First-principles data

At the DFT-r2SCAN level, HfMgSc in No. 129 shows a shortest Mg–Mg distance of 3.12 Å and a Sc–Hf nearest-neighbor distance of 3.14 Å.